According to r2SCAN meta-GGA, a (101) slab of tetragonal Hf2Si (hafnium silicide) (space group I4/mcm, no. 140) has a surface energy σ of 2.32 J/m^2.
According to r²SCAN+rVV10, a (010) slab of orthorhombic FrCsPtSb2 (francium cesium platinum antimonide) (space group Cmcm, no. 63) has a surface energy σ of 0.25 J/m^2.
At the r2SCAN meta-GGA level, a tetragonal Dy-Mo-Fe compound DyMo4Fe8(100) slab (space group I4/mmm, no. 139) shows a surface energy σ of 2.56 J/m^2.
At the r²SCAN+rVV10 level, a (01-12) slab of trigonal BaMg2Sb2 (barium magnesium antimonide) (space group P-3m1, no. 164) shows a surface energy σ of 0.68 J/m^2.
At the r²SCAN+rVV10 level, the (201) surface of BaSrAg2Bi2 (space group Pnnm) shows a surface energy σ of 0.71 J/m^2.
At the r2SCAN meta-GGA level, the (321) surface of Nb6BiSb (space group F4132) shows a surface energy σ of 2.06 J/m^2.
According to r2SCAN meta-GGA, a (001) slab of monoclinic Pb2Tc3O8 (lead technetium oxide) (space group P2/m, no. 10) (remark: perhaps lowered by a distortion) has a surface energy σ of 0.98 J/m^2.
At the r²SCAN+rVV10 level, the (2-10) surface of BiPa2S6 (space group P-1) shows a surface energy σ of 0.61 J/m^2.
At the r²SCAN+U+rVV10 level, a (001) slab of tetragonal NaCu2VO4 (sodium copper vanadium oxide) (space group I-42m, no. 121) (remark: may be polar) shows a surface energy σ of 1.39 J/m^2.
At the r²SCAN+rVV10 level, a tetragonal Tl2SeS(110) slab (space group P4/mbm, no. 127) shows a surface energy σ of 0.32 J/m^2.
According to r2SCAN meta-GGA, a tetragonal Sr-Sc-Pd compound SrSc4Pd5(001) slab (space group P4/mmm, no. 123) has a surface energy σ of 0.66 J/m^2.
According to r2SCAN meta-GGA, a tetragonal V-Mn-Fe compound V4MnFe3(111) slab (space group P-4m2, no. 115) has a surface energy σ of 2.56 J/m^2.
According to r2SCAN meta-GGA, a cubic Hf-Co-Be compound HfCo2Be(311) slab (space group Fm-3m, no. 225) has a surface energy σ of 2.34 J/m^2.
According to r2SCAN meta-GGA, the (10-11) surface of TiCo2Be (space group R-3m) has a surface energy σ of 2.70 J/m^2.
According to r2SCAN meta-GGA, a (20-1) slab of monoclinic Be4Ni3Al5O16 (beryllium nickel aluminum oxide) (space group C2/m, no. 12) has a surface energy σ of 1.74 J/m^2.
At the r2SCAN meta-GGA level, a (112) slab of monoclinic Mo6Co5Si7 (molybdenum cobalt silicide) (space group C2/m, no. 12) (nonmagnetic calculation) shows a surface energy σ of 2.62 J/m^2.
According to r2SCAN meta-GGA, the (105) surface of NbP (space group I41md) has a surface energy σ of 2.34 J/m^2.
According to r²SCAN+rVV10, a (11-2) slab of monoclinic Lu3RhO6 (lutetium rhodium oxide) (space group P21/c, no. 14) has a surface energy σ of 1.82 J/m^2.
According to r2SCAN meta-GGA, a cubic Fe-Pd compound Fe15Pd(210) slab (space group Pm-3m, no. 221) has a surface energy σ of 2.46 J/m^2.
At the r2SCAN meta-GGA level, a hexagonal Co-Rh compound Co2Rh(10-10) slab (space group P63/mmc, no. 194) shows a surface energy σ of 2.34 J/m^2.
At the r2SCAN meta-GGA level, a trigonal Au-Ga-Al compound Au3Ga5Al(10-12) slab (space group P3m1, no. 156) shows a surface energy σ of 0.87 J/m^2.
According to r²SCAN+D4, a rhombohedral Ir2Si3Te3(10-11) slab (space group R-3, no. 148) (remark: may be polar) has a surface energy σ of 1.08 J/m^2.
At the r²SCAN+rVV10 level, an orthorhombic LaTaON2(011) slab (space group Ima2, no. 46) (remark: may be polar) shows a surface energy σ of 1.87 J/m^2.
According to r2SCAN meta-GGA, a trigonal Mg-Co-Ru compound Mg3Co2Ru(11-21) slab (space group P-3m1, no. 164) has a surface energy σ of 1.15 J/m^2.
At the r2SCAN meta-GGA level, a cubic Sc-Ir-Sn compound ScIr6Sn(111) slab (space group Fm-3m, no. 225) shows a surface energy σ of 1.94 J/m^2.
According to r2SCAN meta-GGA, a (110) slab of orthorhombic GaAlN2 (gallium aluminum nitride) (space group Pmc21, no. 26) has a surface energy σ of 2.13 J/m^2.
According to r2SCAN meta-GGA, the (100) surface of Cs2IF (space group P4/nmm) has a surface energy σ of 0.16 J/m^2.
At the r2SCAN meta-GGA level, the (10-1) surface of V3CoNi2Si3 (space group P21/c) shows a surface energy σ of 2.48 J/m^2.
At the GGA-PBEsol level, a hexagonal Mn2GeC(10-11) slab (space group P63/mmc, no. 194) shows a surface energy σ of 1.88 J/m^2.
According to r2SCAN meta-GGA, a tetragonal Nb2V5BeSiB4(111) slab (space group P4/mcc, no. 124) has a surface energy σ of 3.26 J/m^2.
At the r2SCAN meta-GGA level, a (211) slab of tetragonal In2SnTe (indium tin telluride) (space group I-42d, no. 122) shows a surface energy σ of 0.41 J/m^2.
According to r²SCAN+rVV10, a tetragonal PBrCl4(102) slab (space group P4/nmm, no. 129) has a surface energy σ of 0.21 J/m^2.